DFT results

1. Zr3BiN [Pm-3m]: r²SCAN formation energy per atom -0.77 eV/atom
2. monoclinic yttrium copper gallium oxide YCu8Ga7O16 [C2/m]: PBEsol theoretical density 6.12 g/cm³, decomposition energy (negative if stable) 45 meV per atom
3. orthorhombic potassium copper telluride K2Cu5Te5 [Cmcm]: r2SCAN+rVV10 elongation of the equilibrium morphology 1.15, flatness of the minimum-surface-energy crystal shape 1.26, relative area of the most exposed facet family in the Wulff construction 33 %, mean specific surface energy of the Wulff polyhedron 0.39 J m⁻², energy of formation of a 5 nm nanocrystal -0.342 eV/atom, sphericity (Wulff construction) 0.90
4. monoclinic potassium silver telluride KAg3Te2 [C2/m]: r2SCAN+rVV10 calculated E_g 0.52 eV